Ag2TcBr6 [R-3], sheet, 1 layer / r2SCAN / density of states N(E) averaged over approximately EF ± 0.2 eV 1.256 states/eV per atom
NbW5Mo4 [P4/mmm], (101) surface, 12.4 Å film / r²SCAN+SOC / density of states N(E) averaged over approximately EF ± 0.2 eV 0.716 states/eV per atom